Calculations on the gallium–phosphorus complex (Ga_Si–P_Si) in α-quartz silicon dioxide in P3_221 (in its lowest form at each charge) with HSEsol (remark: not checked against measurements) yield a V_rel (q = +1, E_F = VBM) of -1.6 Å3 and a relaxation volume in charge state +1 with the Fermi level at the conduction band minimum of 15.1 Å3.

With BEEF-vdW on rev-vdW-DF2 geometries, we obtain for an ordered monolayer of the alcohol C8H18O (R-OH → RO* + H*, R = octyl, H* on a surface anion) on adsorbate-free rutile-type GeO2(110) (4.2 molecules per nm², 3 per cell) (remark: this kind of calculation missed its lab check; sensitive to the slab's thickness; such changes were mostly too negative; protons moved, so the layer isn't quite the equation's product) a ΔΦ (vacuum level shift, no band bending) of -2.26 eV.